| compound | symmetry | functional | DOS within ~0.4 eV of EF [states/eV per atom] |
|---|---|---|---|
| TiTaRu2Al2 | Pmm2 | PBEsol | 0.527 |